Within PBEsol, perovskite-phase SrHfO3 with 1 bismuth and 1 lithium co-substituted for strontium in every 8 formula units (cell relaxed to zero stress, most favorable configuration found, in space group Pm) (remark: not checked against measurements) is found to have a calculated band gap of 3.98 eV.
zinc blende BeO (variable-cell relaxation to zero stress) was studied in r2SCAN (remark: the same calculation in HSE06 missed its lab check), where its calculated band gap equals 7.77 eV.